DFT results

YFe2Ga2C (P4/mmm) / PBEsol / bulk modulus: 170 GPa
half-Heusler CoVGe / PBEsol / bulk modulus: 197 GPa